methylated amorphous SiO2 as a model for SiOCH, with 2.8 Si–CH3 nm⁻² and 1.4 OH nm⁻², reaction [CH2O3S]H* + RuO4 → [CH2O3S]ORuO2(OH)* at a full inhibitor layer of methanesulfonic acid (bound by MeSO3H + OH* → CH3SO3* + H2O; 0.7 per nm²), 1.45 nm² supercell, gas pressure 10 Pa
functional: transition-state theory on r²SCAN+rVV10
remark: not checked against measurements; an unconfirmed saddle; one patch of a glass that a learned potential made; the slab may have a lower form; with estimated vibrations
log10 of the pre-exponential factor for the reaction from the adsorbed state in s⁻¹ at 250 °C: 11.7
log10 of the rate constant from the adsorbed state in s⁻¹ at 250 °C: -2.6

bare ruthenium(0001), reaction Ru(tmm)(CO)3 → C7H5O3Ru* + H* (by C-H scission; Ru(tmm)(CO)3 = tricarbonyl(trimethylenemethane)ruthenium) at a full inhibitor layer of HCOOH (bound by HCOOH → CHO2* + ½ H2; 7.6 per nm²), 1.57 nm² supercell, gas pressure 10 Pa
functional: transition-state theory on r²SCAN+rVV10
remark: not checked against measurements; a higher saddle may lie on the way; an unconfirmed saddle; the inhibitors move aside, over an unknown barrier; with estimated vibrations
log10 of the pre-exponential factor for the reaction from the adsorbed state in s⁻¹ at 250 °C: 12.5
log10 of the rate constant from the adsorbed state in s⁻¹ at 250 °C: -16.6